crystal & case & method & remark & result \\
\hline
α-SiO$_{2}$ (cristobalite) (101) with 4.9 surface Si-CH$_{3}$ moieties per nm² & etch step (*O)3Si(CH3) + HCl(g) → (*O)2SiCl(CH3) + *OH (HCl breaking the Si-O back bond), in-plane cell area of 1.63 nm² & r2SCAN+rVV10 & not checked against measurements & reactant adsorption energy (negative if bound) -0.33 eV; relative energy of the product (separated reactants = 0) 0.63 eV; ΔE$_{r}$ for the best of the sites examined (separated reactants to product) 0.06 eV \\
Si(100)-(2×1) surface with every surface dimer terminated by one F per atom & etch step (*Si)2(*SiF)SiF + HF(g) → (*Si)2SiF2 + *SiHF (HF breaking the Si-Si dimer bond), cell area 1.18 nm² & HSE06-D3(BJ)//r2SCAN+rVV10 & not checked against measurements & adsorption energy before reaction (negative if bound) -0.32 eV \\
Ge(111), with one H on each top Ge atom & etch step (*Ge)3Ge(OCH3) + HF(g) → (*Ge)2GeF(OCH3) + *GeH (HF breaking the Ge-Ge back bond), 1.25 nm² cell & r2SCAN+rVV10 & not checked against measurements & adsorption energy before reaction (negative if bound) -0.57 eV; energy of reaction, separated reactants to product 0.27 eV \\
F/NH-terminated β-Si$_{3}$N$_{4}$(0001) (6.0 F/nm², 6.0 NH/nm²) & ligand transfer F* + Hacac → acac* + HF, which hands acac to a top Si atom (originally bonded to 3 N and 1 F), cell area 1.50 nm² & ωB97M-V//r2SCAN+rVV10 with a CCSD(T) cluster correction & not checked against measurements & adsorption energy before reaction (negative if bound) -0.58 eV; net reaction energy including product desorption, relative to the separated reactants 0.38 eV; energy of the adsorbed products relative to the separated reactants, before desorption 0.24 eV; reaction energy of the product desorption step 0.14 eV \\
surface-chlorinated α-Al$_{2}$O$_{3}$(0001) with terminal Cl and bridging OH coverages of 5.1 and 5.1 nm⁻², respectively & etch step *AlCl + HCl(g) → *AlCl-Cl + H (on 1 O) (HCl splitting its H-Cl bond), in-plane cell area of 1.37 nm² & r2SCAN+rVV10 & not checked against measurements & reactant adsorption energy (negative if bound) -0.20 eV; relative energy of the product (separated reactants = 0) -0.06 eV; energy of the same dissociation relative to the separated reactants, product in its lowest-energy structure found even if bonded otherwise than in the equation -0.18 eV \\